Computed values

Task: estimate the HSE06 ΔSCF on r²SCAN geometries result for In on Ge's site next to a vacancy of Ge in diamond-cubic Ge [Fd-3m] (at the measured lattice, charge -1, atom: Ge with 3 Ge at 2.46 to 2.49 Å and 1 In at 2.83 Å, 2.2 Å from the defect) (remark: such values missed their lab check; the ground state's spin is unsure; one k-point can split like atoms by about 0.3 eV).
Answer: change in germanium 2p binding energy from its perfect-crystal value -0.79 eV

Q: What does r²SCAN ΔSCF on HSE06 geometries give for a Ge atom (bonded to 1 Si at 2.40 Å and 2 Ge at 2.44 to 2.58 Å; 2.1 Å from the defect's centre; 6.3 Å into the Si0.5Ge0.5 from the interface) at a Si vacancy (charge 0; 4.9 Å into the Si0.5Ge0.5 from the interface) in a stack of pseudomorphic Si0.5Ge0.5/Si(001) (remark: atoms' shifts narrowly missed their lab check; one small model of the interface)?
A: The Ge 2p BE shift (reference: mean line position inside defect-free Si0.5Ge0.5) is -0.18 eV.